Simulation summary

cyclo[CCCH2CH2CCCHCH]* → CCH2CH2CCCHCHC* on Ru(0001)
functional: rev-vdW-DF2
carbon–carbon distance in the transition structure (bond being broken): 1.97 angstrom
ν_imag of the transition state (magnitude, slab frozen): 301 cm-1
Q_ads^TS (Bader, net): -1.19 e
ΔE_ZPE‡ for the forward reaction: -0.07 eV